DFT results

Br<sub>2</sub> adsorbed on Si(100)-(2×1) with one OH and one H per dimer, all OH on the same side of the row, adsorbed without dissociation, 0.85/nm² / rev-vdW-DF2//r2SCAN+rVV10 (remark: not checked against measurements; at best metastable, as a reacted form is lower in r2SCAN+rVV10) / adsorption energy (negative if bound) -0.49 eV